Task: estimate the rev-vdW-DF2 result for a sheet of FeSe [P4/nmm] (number of layers: 4) (remark: doubtful).
Answer: cleavage energy 0.39 J/m²

Task: estimate the GFN1-xTB (tight binding) result for ordered In0.5Ga3Al1.5SbP6 [C2].
Answer: mean atomic volume 22.7 Å^3/atom